First-principles data

scalar-relativistic Hartree-Fock predicts that an isolated pair of neutral Si and Pt atoms (lowest electronic state found, relative to the separate atoms) (remark: not checked against measurements) has an energy relative to the separated atoms at R = 0.6 Å of 867.1 eV, an energy relative to the separated atoms at R = 0.7 Å of 513.8 eV and an energy relative to the separated atoms at R = 0.8 Å of 316.8 eV. scalar-relativistic CCSD(T) gives a pair of neutral Na and Si atoms in vacuum (zero of energy at infinitely separated atoms, lowest electronic state obtained) (remark: not checked against measurements) an energy relative to the separated atoms at R = 0.35 Å of 1024.1 eV, an energy relative to the separated atoms at R = 0.4 Å of 740.0 eV, an energy relative to the separated atoms at R = 0.45 Å of 557.6 eV, an energy relative to the separated atoms at R = 0.5 Å of 436.8 eV, an energy relative to the separated atoms at R = 0.6 Å of 274.0 eV and an energy relative to the separated atoms at R = 0.7 Å of 158.9 eV. scalar-relativistic r2SCAN predicts that a pair of neutral Be and Ne atoms in vacuum (zero of energy at infinitely separated atoms, lowest electronic state obtained) (remark: not checked against measurements) has an energy relative to the separated atoms at R = 1.2 Å of 3.771 eV, an energy relative to the separated atoms at R = 1.3 Å of 2.654 eV, an energy relative to the separated atoms at R = 1.4 Å of 1.990 eV, an energy relative to the separated atoms at R = 1.5 Å of 1.571 eV, an energy relative to the separated atoms at R = 1.6 Å of 1.282 eV and an energy relative to the separated atoms at R = 1.8 Å of 0.884 eV. scalar-relativistic CCSD(T) predicts that an isolated pair of neutral Te and Pb atoms (lowest electronic state found, relative to the separate atoms) (remark: not checked against measurements; lacks spin-orbit coupling, which matters here) has an energy relative to the separated atoms at R = 1.2 Å of 155.1 eV, an energy relative to the separated atoms at R = 1.3 Å of 101.0 eV, an energy relative to the separated atoms at R = 1.4 Å of 66.23 eV, an energy relative to the separated atoms at R = 1.5 Å of 43.38 eV, an energy relative to the separated atoms at R = 1.6 Å of 28.06 eV and an energy relative to the separated atoms at R = 1.8 Å of 10.43 eV. scalar-relativistic ωB97M-V predicts that a pair of neutral Cl and Nb atoms in vacuum (zero of energy at infinitely separated atoms, lowest electronic state obtained) (remark: not checked against measurements) has an energy relative to the separated atoms at R = 1.2 Å of 49.53 eV, an energy relative to the separated atoms at R = 1.3 Å of 30.96 eV, an energy relative to the separated atoms at R = 1.4 Å of 18.77 eV, an energy relative to the separated atoms at R = 1.5 Å of 10.61 eV, an energy relative to the separated atoms at R = 1.6 Å of 5.116 eV and an energy relative to the separated atoms at R = 1.8 Å of -0.938 eV. scalar-relativistic CCSD(T) predicts that a pair of neutral N and Kr atoms in vacuum (zero of energy at infinitely separated atoms, lowest electronic state obtained) (remark: not checked against measurements) has an energy relative to the separated atoms at R = 1.6 Å of 4.282 eV, an energy relative to the separated atoms at R = 1.8 Å of 3.103 eV, an energy relative to the separated atoms at R = 2 Å of 2.258 eV, an energy relative to the separated atoms at R = 2.2 Å of 1.216 eV, an energy relative to the separated atoms at R = 2.4 Å of 0.625 eV and an energy relative to the separated atoms at R = 2.6 Å of 0.306 eV. scalar-relativistic CCSD(T) gives a pair of neutral He and Lu atoms in vacuum (zero of energy at infinitely separated atoms, lowest electronic state obtained) (remark: not checked against measurements; less sure, as one determinant describes the pair poorly) an energy relative to the separated atoms at R = 1.8 Å of 1.062 eV, an energy relative to the separated atoms at R = 2 Å of 0.630 eV, an energy relative to the separated atoms at R = 2.2 Å of 0.433 eV, an energy relative to the separated atoms at R = 2.4 Å of 0.317 eV, an energy relative to the separated atoms at R = 2.6 Å of 0.236 eV and an energy relative to the separated atoms at R = 2.8 Å of 0.175 eV. scalar-relativistic PBE0 gives a pair of neutral Y and Ir atoms in vacuum (zero of energy at infinitely separated atoms, lowest electronic state obtained) (remark: not checked against measurements) an energy relative to the separated atoms at R = 0.35 Å of 10129.9 eV, an energy relative to the separated atoms at R = 0.4 Å of 6968.0 eV, an energy relative to the separated atoms at R = 0.45 Å of 4891.1 eV, an energy relative to the separated atoms at R = 0.5 Å of 3458.7 eV, an energy relative to the separated atoms at R = 0.6 Å of 1842.0 eV and an energy relative to the separated atoms at R = 0.7 Å of 1060.5 eV.